Calculated properties

clean Ru(0001) surface, HfCl4 adsorbed on a full inhibitor layer of ethanol (bound by EtOH → C2H5O* + ½ H2; 5.7 per nm²), A = 1.57 nm² per cell by r2SCAN+rVV10 (remark: it binds more strongly between the inhibitors) => minimum Hf(molecule)–H(inhibitor) distance 2.91 angstrom, height of the precursor Hf atom above the topmost heavy atom of the undisturbed layer 2.7 angstrom, adsorbate net charge from Bader analysis 0.00 e